trigonal Al2 Ge2 Tb1 (No. 164) by r²SCAN -> bulk modulus 79 GPa
monolayer MoSe2 on Ni(100) by r2SCAN+rVV10 with HSE06 band edges (remark: this method failed a lab check: a barrier's change between two contacts, against spectra) -> E_c − E_F at the interface 0.812 eV, E_F − E_v at the interface 0.994 eV
P-6m2 WC(10-11) on Ia-3 AgSbF6(110) by r2SCAN+rVV10 -> minimum atom–atom distance between film and substrate 1.96 Å, potential step due to the interface dipole -2.03 eV
Cmcm zirconium disilicide (021)/I4/mcm Cr5B3 (101) interface by r2SCAN+rVV10 -> interface separation energy 3.98 J/m2, minimum atom–atom distance between film and substrate 1.94 Å, work function of ZrSi2 minus that of Cr5B3 -0.0344 eV
Pnnm FeAs2(010) on F-43m GaAs(110) by r2SCAN+rVV10 with HSE06 band edges -> valence-band edge of FeAs2 above that of GaAs -0.241 eV, conduction-band edge of FeAs2 above that of GaAs -0.223 eV
Fm-3m TiN(100) on Fm-3m Cs2PbCl6(100) by r2SCAN+rVV10 -> minimum atom–atom distance between film and substrate 2.33 Å, potential step due to the interface dipole -2.13 eV
C2/m Nb2Se (100) on a R-3m RbSmS2 (10-14) substrate, fit 2 by r2SCAN+rVV10 with HSE06 band edges (remark: this method failed a lab check: a barrier's change between two metals on one substrate; 4f levels left out) -> E_c − E_F at the interface 0.402 eV, E_F − E_v at the interface 2.69 eV
gold (111)/single-layer platinum disulfide junction by r2SCAN+rVV10 with HSE06 band edges (remark: this method failed a lab check: a barrier's change between two contacts, against spectra) -> E_c − E_F at the interface 0.834 eV, E_F − E_v at the interface 1.82 eV
monoclinic Al2 As4 Sr3 (No. 15) by r2SCAN+rVV10 -> net magnetization 0.00 μB/atom
WSeTe/bismuth triiodide heterobilayer by HSE06 with r2SCAN's spin-orbit shift (remark: unreliable, as it has next to no gap) -> computed band gap E_g of BiI3 2.16 eV, computed band gap E_g of WSeTe 1.49 eV
hafnium (0001)/single-layer zirconium disulfide junction by r2SCAN+rVV10 (remark: the sheet didn't stay whole) -> work of adhesion W_adh for rigid separation 2.88 J/m2, monolayer–substrate separation 1.99 Å, work function Φ of the contact 4.56 eV, vacuum-level shift ΔE_vac upon sheet adsorption 0.650 eV
I41md niobium arsenide (103)/Fm-3m magnesium silicide (111) interface by r2SCAN+rVV10 -> minimum atom–atom distance between film and substrate 2.47 Å, potential step due to the interface dipole 1.72 eV
P-62m sodium peroxide (0001)/Imma magnesium heptaboride (001) interface by r2SCAN+rVV10 -> interface separation energy 3.67 J/m2, minimum atom–atom distance between film and substrate 1.36 Å, potential step due to the interface dipole -2.51 eV
P63/mmc magnesium (0001)/Cmcm V2B3 (111) interface by r2SCAN+rVV10 -> interface separation energy 2.41 J/m2, minimum atom–atom distance between film and substrate 2.29 Å, work function of Mg minus that of V2B3 -0.957 eV
R-3m copper aluminum oxide (01-12) deposited on Fm-3m hafnium oxide (110) by r2SCAN+rVV10 with HSE06 band edges -> valence-band edge of CuAlO2 above that of HfO2 2.19 eV, conduction-band edge of CuAlO2 above that of HfO2 0.252 eV
F-43m zinc selenide (110) deposited on Pn-3m silver oxide (110) by r2SCAN+rVV10 with HSE06 band edges -> valence-band edge of ZnSe above that of Ag2O 0.235 eV, conduction-band edge of ZnSe above that of Ag2O 1.55 eV